First-principles data

r2SCAN with semicore states predicts that an O atom (bonded to 4 Ga at 1.92 to 2.24 Å) in amorphous form of Ga2O3 (defect-free, quenched sample 5) (remark: such values missed their lab check; a learned potential made the glass; the sign means little, as η is near 1) has a nuclear quadrupole coupling constant C_Q of ¹⁷O of 2.65 MHz.
r²SCAN gives a Ga atom (bonded to 4 O; 3.25 Å from the defect) at an O vacancy holding one H (charge +1; as H on metal; the missing O was bonded to 2 In and 2 Zn; nearest metals Zn at 1.7 Å, In at 2.2 Å, In at 2.5 Å, Zn at 2.7 Å and Ga at 3.2 Å) in amorphous multicomponent oxide with In, Ga and Zn cations in a mole ratio of 1:1:2 (remark: such values missed their lab check; a learned potential made the glass) a ⁷¹Ga quadrupolar coupling constant C_Q of 15.0 MHz and an electric-field-gradient (EFG) asymmetry η of 0.21.
DD-RSH-CAM gives Ru on C's site in Si2CN4 (Aea2) a FWHM at 300 K of the luminescence from hole capture by a centre of charge -1 of 0.88 eV.
r²SCAN predicts that GaSb (F-43m) with Sn on 1.56% of the Ga sites (2.7×10²⁰ cm⁻³) (periodic array of neutral dopants, at the undoped r2SCAN+rVV10 lattice, no spin-orbit coupling) (remark: not checked against measurements) has a Fermi level relative to the conduction band minimum in the rigid-band model of the undoped host with the same number of electrons of 0.424 eV and a rigid-band density of states at the Fermi level of the undoped host at the same electron concentration of 1.9e+21 per eV per cm³.
PBEsol on HSE06 geometries gives a pair made of iron substituting for gallium and sulfur substituting for nitrogen in wurtzite GaN (#186) (charge 0, spin 2, about Cs symmetry, nucleus: Ga with 4 N at 1.90 to 1.97 Å, 3.27 Å from the atom with the most spin, mean of 2 alike) a nuclear quadrupole coupling constant (NQCC) of gallium-69 of -12.8 MHz and a site spin magnetisation (Voronoi-cell integration) of 0.008 electrons.
r2SCAN+rVV10 predicts that polar orthorhombic (Pca21) HfO2 with Sn on 6.25% of the cation sites (clamped to the polar phase's (001) plane at 0% biaxial strain, in its own lowest orientation, one quasi-random Hf30Sn2O64 cell) (remark: not checked against measurements) has a pseudocubic lattice parameter, shortest axis of 5.015 Å, a pseudocubic lattice parameter bpc, with apc ≤ bpc ≤ cpc of 5.046 Å and a longest cell edge in the pseudocubic setting of 5.235 Å.
PBEsol on r2SCAN+rVV10 geometries gives a shorted capacitor of wurtzite Al0.67Sc0.33N (0001) on Mo(110) and under Ti-ended TiN(111) (8 cation planes thick, ordered alloy with zigzag chains of the rarer cation, bcc Mo and rock-salt TiN strained to fit the film, abrupt single-domain model, polarized away from the top interface) (remark: not checked against measurements; the top electrode is strained by up to 5.6%) a through-thickness electric field in the film (positive along P, negative against it) of 3.9 MV/cm.
r2SCAN with HSE06 band edges gives iron substituting for aluminum in CuAu-I GaAlAs2 (an ordered alloy, in the growth that favours it most, with chemical potentials relative to the elements of -0.04 eV for Fe and -1.07 eV for Al) (remark: the defect may not keep this charge in a larger cell; not checked against measurements) a formation energy E_f of the defect with charge +1 for a Fermi level at the top of the valence band of 1.06 eV.
DD-r2SCAN gives carbon substituting for aluminum in sapphire (Al2O3) (net spin 1 μB at charge +2 and 0 μB at charge +1) a mass-weighted lattice relaxation ΔQ between the +2 and +1 charge states of 1.66 amu^½ Å and a ΔR_max between charge states +2 and +1 of 0.18 Å.
optB88-vdW//rev-vdW-DF2 gives NH3* → NH2* + H* on acac-precovered Ir(211) (1.6 acac/nm²) (1.82 nm² cell, acac: acetylacetonate) (remark: the same calculation in rev-vdW-DF2 missed its lab check on clean surfaces' barriers; the layer has a lower arrangement that the search missed; counts from the reactant's rearranged layer; the search may have missed a lower arrangement of the layer) a reverse activation energy relative to the separately adsorbed products of 1.58 eV.
ωB97M-V//ωB97X-D3(BJ) gives the gas-phase protolysis RhClF5 + HCl → RhCl2F4 + HF a ratio of the Eckart tunneling-corrected to the uncorrected rate constant for the highest TS at 100 °C of 1, a ratio of the Eckart tunneling-corrected to the uncorrected rate constant for the highest TS at 200 °C of 1, a ratio of the Eckart tunneling-corrected to the uncorrected rate constant for the highest TS at 300 °C of 1 and a ratio of the Eckart tunneling-corrected to the uncorrected rate constant for the highest TS at 400 °C of 1.
r²SCAN predicts that an O atom (bonded to 1 Ga and 2 Zn; to 1 Ga and 3 Zn without the defect; 3.26 Å from the defect) at an O vacancy holding two H (charge 0; as two H on metals; the missing O was bonded to 2 Ga and 1 Zn; nearest metals Ga at 1.8 Å, Zn at 2.0 Å, Ga at 2.8 Å, Zn at 3.2 Å and Zn at 3.3 Å) in amorphous gallium-zinc oxide (1:5 Ga:Zn) (remark: such values missed their lab check; a learned potential made the glass; includes a lasting rearrangement of the glass) has a nuclear quadrupole coupling constant C_Q of ¹⁷O of 2.95 MHz and an electric-field-gradient (EFG) asymmetry η of 0.88.
ωB97M-V/SMD//B3LYP-D4 gives the second transition structure in the reaction where the HF2⁻ anion cleaves the Si–N bond of Si(NHSiH3)2(NH2)–NHSiH3 (a molecular model of silicon nitride) in water (3 further explicit waters, etchant at 1 mol/L, associative path; at this point: 2 H transfers) a Si–N(leaving group) Wiberg bond index of 0.79 and a q_IAO(leaving N) of -1.17 e.
r²SCAN gives an O atom (bonded to 3 In; 3.45 Å from the defect) at an O vacancy holding two H (charge 0; as two H on metals; the missing O was bonded to 4 In; nearest metals In at 2.1 Å, In at 2.2 Å, In at 2.4 Å, In at 2.6 Å and In at 3.8 Å) in amorphous multicomponent oxide with In, Ga and Zn cations in a mole ratio of 3:1:1 (remark: such values missed their lab check; a learned potential made the glass; the structure isn't a minimum in HSE06) a nuclear quadrupole coupling constant C_Q of ¹⁷O of 5.53 MHz and an electric-field-gradient (EFG) asymmetry η of 0.51.
r2SCAN with a full core hole predicts that an O atom (neighbours Ga at 1.84 Å (which has 4 O), Ga at 1.84 Å (4 O), Zn at 1.96 Å (4 O)) in amorphous Ga-Zn oxide (Ga:Zn = 1:2) (defect-free, quenched sample 1, 1 eV broadening, energy scale calibrated to ZnO's measured peak) (remark: such values missed their lab check; a learned potential made the glass) has an O K-edge onset energy (σ = 0.25 Mb) of 532.80 eV, an O K-edge XAS centroid (528–548 eV) of 538.74 eV and an energy position E_max of the only O K-edge XAS maximum of 535.9 eV.
RPBE//rev-vdW-DF2 predicts that the reaction Sc(acac)3* → Sc(acac)2* + acac* on Al/Sc-terminated Al3Sc(111) precovered with 2.5 CH3CH(CH2)CH3 per nm² (2.03 nm² cell, acac: acetylacetonate) (remark: the layer rearranges into a higher form than its reference, and a lower one may exist; no saddle, and the path may rise further; the reactant is unbound in this method, so this means little) has a maximum energy along the proposed reaction path, relative to the adsorbed reactant of 1.76 eV.
r²SCAN gives cubic rocksalt (B1) AlN with gallium and gadolinium substituting 16.7% and 16.7% of the cations, respectively (stress-free, one quasi-random Al32Ga8Gd8N48 cell) (remark: the same calculation in r2SCAN+rVV10 missed its lab check) a total energy relative to the wurtzite structure of 490.4 meV per formula unit.
HSE gives an O vacancy with added 2 H near the interface of amorphous SiO2 on amorphous InGaZnO4 (2.2 Å into the amorphous InGaZnO4 from interface 2) (remark: one site in one model; the defect moves or rebonds away from this site; an unsure charge correction; a lower structure may be missing; the passivant doesn't stay bonded at the defect; a nearby site is lower; a lower state of another sort isn't counted; includes a wider rearrangement of the stack; not checked against measurements) a reaction energy of passivation with H2 as the atomic reservoir, EF at midgap of amorphous InGaZnO4 (negative if exothermic) of -3.49 eV.
r2SCAN+rVV10 predicts that an F atom (bonded to Si, and to Hf of the surface; F-Si 1.69 Å, F-surface Hf 2.34 Å; one of 2 alike) of intact adsorbed SiF4 on bare m-HfO2(001) surface (coverage 0.95 per nm²) (remark: the surface is metastable, as it has a lower form; at best metastable, as a reacted form is lower; a bond of the surface opens) has a height z (z = 0 at the top heavy atom of the adsorbate-free surface) of 0.9 Å.
r²SCAN gives the polar Pca2₁ phase of ZrO2 with 6.25 cat.% Ca and 6.25 cat.% Mo (stress-free, one quasi-random Zr28Ca2Mo2O64 cell, uniform polarization reversal with oxygen crossing the cation planes, through Pbcm) (remark: the same calculation in r2SCAN+rVV10 missed its lab check; real films switch at far lower fields) an intrinsic coercive field from the maximum slope of the switching path, forward of 14.4 MV/cm and an intrinsic switching field from the maximum slope of the energy path, backward of 13.6 MV/cm.
HSE06 (relaxed in HSE06) gives O at an interstitial site in low-density amorphous InGaZnO4, ρ = 5.53 g cm⁻³ (mean over sites) (remark: a learned potential made the glass; not checked against measurements; it may sooner change its charge at some sites; a lower hop is often missed) a lowest single-hop barrier (charge -2, the spare oxide ion moves on) of 0.99 eV.
ωB97M-V/C-PCM//B3LYP-D4 gives the aqueous cleavage of the Si-N bond of Si(OH)3-NH2 (a cluster model of silicon nitride) by NH3 (3 further explicit waters, etchant at 1 mol/L, associative path) (remark: this method missed its lab check) a ΔG of the reactant complex vs. separated reactants (25 °C) of 12.9 kJ/mol, a Gibbs energy of activation Δ‡G for TS1 measured from the isolated reactants (formation of the Si-N bond, 25 °C) of 59.2 kJ/mol, a ΔG(separated reactants → intermediate adduct) at 25 °C of 46.0 kJ/mol, a ΔG of TS2 vs. separated reactants (Si–N cleavage, 25 °C) of 58.4 kJ/mol and a ΔG of the product complex vs. separated reactants (25 °C) of 4.4 kJ/mol.
r²SCAN gives C on O's site in monoclinic ZrO2 (P21/c) (on the O site with 4 Zr neighbours at a mean 2.21 Å, net spin 1 μB at charge +1 and 0 μB at charge 0, in a metastable form at charge +1) (remark: one charge is never the lowest (negative U); this method missed its lab check) a (1+/0) donor level above the valence band of 2.12 eV and a (1+/0) donor level below the conduction band of 2.03 eV.
rev-vdW-DF2 predicts that an ordered monolayer of the thiol C6HF5S (R-SH → RS* + ½ H2, R = pentafluorophenyl) on clean (110) facet of RuAl (3.99 molecules per nm², 2 per cell) (remark: this kind of calculation missed its lab check; r2SCAN+rVV10's magnetism here may be an artefact; such tilts were far too large; a packing with broken molecules is lower, so the layer may not last) has an average tilt of the tails away from the perpendicular to the surface of 27.5 °.
harmonic transition-state theory on RPBE//rev-vdW-DF2 gives the reaction Rh(CH2CHCHCH2)(Cp)* → Rh(CH2CHCHCH2)* + (Cp)* on Rh(111) (remark: an adsorbate's ring lies on the surface, and has nearly left its metal; the saddle has no imaginary mode on a rigid slab) a lg(k_fwd/s⁻¹) at 200 °C of 12.6, a lg(k_fwd/s⁻¹) at 300 °C of 12.6 and a lg(k_fwd/s⁻¹) at 400 °C of 12.5.
GGA-PBEsol gives Bi at the Mo Σ3 (112) symmetric tilt GB with [1-10] tilt axis (bcc) (one solute atom per 0.73 nm²) (remark: the same calculation in r2SCAN missed its lab check) a min E_seg vs. substitutional solute in bulk Mo (E_seg < 0: segregation favored) of -0.44 eV.
r2SCAN ΔSCF on r2SCAN+rVV10 geometries predicts that a C atom (bonded to 2 H, N and C) of intact adsorbed AlH3(NEtMe2) on bare Cu(111) (coverage 1.14 per nm²) (remark: not checked against measurements; at best metastable, as a reacted form is lower; the hole is probably overscreened in this small cell) has a core-level C 1s binding-energy shift (relative to C bonded to 2 H, N and C in gaseous AlH3(NEtMe2), after adding the adsorbate-free surface's work function) of -0.93 eV and a final-state (screening) part of the C 1s shift (relative to C bonded to 2 H, N and C in gaseous AlH3(NEtMe2), after adding the adsorbate-free surface's work function) of -2.01 eV.
r2SCAN on HSE06 geometries predicts that a pair made of titanium substituting for silicon and an oxygen interstitial defect in 4H-SiC (#186) (4H polytype, charge -1, spin 1/2, on the quasi-cubic site of Si, about Cs symmetry, nucleus: C with 4 Si at 1.87 to 1.89 Å, 3.5 Å from the atom with the most spin, mean of 2 alike) (remark: this charge is never the stable one; sensitive to the k-mesh) has a site spin magnetisation (Voronoi-cell integration) of 0.019 electrons.
RPBE gives boundary diffusion of Al in hcp Ru along the (10-12)[1-210] symmetric tilt boundary (remark: the same calculation in r2SCAN missed its lab check) a migration energy of the Al–vacancy pair on Ru sites along [1-210] of 2.03 eV, a migration energy of the Al–vacancy pair on Ru sites along [10-1-1] of 2.41 eV and a diffusion barrier of the Al interstitial or interstitialcy along [1-210] of 0.57 eV.
HSE06 ΔSCF gives an Al atom (bonded to 1 H at 1.61 Å and 4 O at 1.83 to 1.99 Å; bonded to the added H; 4.7 Å into the amorphous Al2O3 from the interface at the Ga face (0001) of GaN) at interstitial H (charge -1; 4.2 Å into the amorphous Al2O3 from the interface at the Ga face (0001) of GaN) in a stack of Al2O3 on GaN(0001) (remark: atoms' shifts narrowly missed their lab check; one small model of the interface; the glass has partly ordered; the frozen core made Al's shifts 12% off in test molecules) a change in the same atom's Al 2p binding energy on introducing the defect of -1.45 eV.
ωB97M-V/SMD//B3LYP-D4 gives Ge-O bond rupture in the SiGe-oxide model cluster Ge(OH)3-OSiH3 by the F⁻ anion in aqueous media (4 further explicit waters, etchant at 1 mol/L, associative path) (remark: this method missed its lab check) a ΔG of the reactant complex vs. separated reactants (25 °C) of 9.2 kJ/mol, a Gibbs energy of activation Δ‡G for TS1 measured from the isolated reactants (formation of the Ge-F bond, 25 °C) of 22.2 kJ/mol, a ΔG(separated reactants → intermediate adduct) at 25 °C of -4.4 kJ/mol, a ΔG of TS2 vs. separated reactants (Ge–O cleavage, 25 °C) of 53.9 kJ/mol and a ΔG of the product complex vs. separated reactants (25 °C) of 6.9 kJ/mol.
harmonic transition-state theory on rev-vdW-DF2 predicts that *NH3 + *O → *NH2 + *OH on the mixed Si/Ti-terminated Ti5Si3(0001) surface (remark: this method missed its lab check on barriers; the program warned about an electronic state) has a log10 of the reverse reaction rate per site in s⁻¹ at unit coverages and 300 °C of 3.2.